Formula; Space group; Case; Functional; Remark; Result; lab value
CeS (cerium monosulfide); Fm-3m, cubic; lattice parameters set to LaS values; DFT-PBEsol; -; "maximum site-projected spin moment 0.587 Bohr magnetons; ν_VRH 0.165; longitudinal acoustic velocity (polycrystalline average) 4.297 km s⁻¹; transverse sound velocity v_t of the polycrystalline aggregate 2.721 km s⁻¹; Debye characteristic temperature from elastic data 307.1 K"; unstrained CeS (cubic, Fm-3m): ordered moment 0.57 μB (for Ce, 4.2 K)
ReMo3S8; P-6m2, hexagonal; -; DFT (r2SCAN); doubtful; maximum site-projected spin moment 0.727 Bohr magnetons; -